Crystal  Space group  measured  Method  Result
chalcopyrite copper indium telluride  -  linear thermal expansion coefficient 7.1 10⁻⁶/K  DFT-r2SCAN  percentage of the positive CTE contribution offset by negative-Grüneisen modes at 300 K (r2SCAN) 13 %; orientationally averaged coefficient of linear thermal expansion αL at 300 K from fully quasiharmonic r²SCAN calculations 10.6 ppm/°C; adiabatic temperature rise per unit pressure at 300 K from r2SCAN 6.74 K/GPa
Ba2Ni2I  R-3m  -  DFT-r2SCAN  calculated band-gap energy 0.00 eV
PbSnTe2  P4/mmm  -  r2SCAN+rVV10  theoretical density 7.31 g/cm³; energy above the convex hull of competing phases 8 meV/atom; cohesive energy 3.27 eV per atom
Th2Ge  I4/mcm  -  DFT-r2SCAN  shear modulus G 43 GPa; elastic modulus 111 GPa